compound & symmetry & functional & result \\
\hline
Y2ZnPd3 & R-3m & PBEsol & crystal density 8.620 g/cc; mean nearest-neighbour distance 2.729 Å; length of lattice vector a 5.514 Å; c lattice constant 12.34 Å; average nearest-neighbor distance at the 6-coordinate Pd site 2.705 Å \\
In3GaTeSe2S & Cm & r2SCAN+D3(BJ) & crystal density 5.173 g/cc; mean nearest-neighbour distance 2.569 Å; length of lattice vector a 17.33 Å; b-axis length 3.979 Å; c lattice constant 6.901 Å; ∠(a, c) of the conventional cell 99.08 degrees \\
Mg2PtCu & Fm-3m & r2SCAN & crystal density 8.325 g/cc; mean nearest-neighbour distance 2.710 Å; length of lattice vector a 6.259 Å; average nearest-neighbor distance at the 12-coordinate Cu site 2.850 Å \\
Cs2K2OCl2 & I4/mmm & HSE06 & crystal density 3.008 g/cc; mean nearest-neighbour distance 2.893 Å; length of lattice vector a 5.210 Å; average nearest-neighbor distance at the 9-coordinate Cl site 3.603 Å \\
BaInPdCd & R3m & r2SCAN & crystal density 6.796 g/cc; mean nearest-neighbour distance 2.913 Å; length of lattice vector a 4.795 Å; c lattice constant 17.34 Å; average nearest-neighbor distance at the 6-coordinate In site 2.874 Å \\
Mg2Te3O & P2_1 & r2SCAN & crystal density 4.396 g/cc; mean nearest-neighbour distance 2.344 Å; length of lattice vector a 6.847 Å; b-axis length 5.475 Å; c lattice constant 9.016 Å; ∠(a, c) of the conventional cell 90.41 degrees \\
CuCNO & P6_3mc & r2SCAN & crystal density 3.590 g/cc; mean nearest-neighbour distance 1.346 Å; length of lattice vector a 3.209 Å; c lattice constant 10.95 Å; O-site bond distance averaged over the first neighbor shell 1.248 Å \\
SrCa3Pb2Sn2O12 & P1 & r2SCAN & crystal density 6.576 g/cc; mean nearest-neighbour distance 2.137 Å; length of lattice vector a 5.642 Å; b-axis length 5.825 Å; c lattice constant 8.080 Å; average distance between Sr and its 8 nearest neighbours 2.643 Å \\
LuSc3GaN5 & R3m & r2SCAN & crystal density 6.573 g/cc; mean nearest-neighbour distance 2.234 Å; length of lattice vector a 3.193 Å; c lattice constant 38.59 Å; average nearest-neighbor distance at the 6-coordinate Lu site 2.304 Å \\
WZrC2 & R-3m & r2SCAN & crystal density 10.81 g/cc; mean nearest-neighbour distance 2.231 Å; length of lattice vector a 3.188 Å; c lattice constant 15.66 Å; average nearest-neighbor distance at the 6-coordinate Zr site 2.312 Å \\
TiMo5Si4 & P4/mmm & r2SCAN & crystal density 7.401 g/cc; mean nearest-neighbour distance 2.630 Å; length of lattice vector a 3.217 Å; c lattice constant 13.88 Å; Mo-site bond distance averaged over the first neighbor shell 2.817 Å \\
Pb4Ge2S3Se3 & C2/m & HSE06 & crystal density 6.922 g/cc; mean nearest-neighbour distance 2.787 Å; length of lattice vector a 18.27 Å; b-axis length 4.122 Å; c lattice constant 8.563 Å; ∠(a, c) of the conventional cell 103.5 degrees \\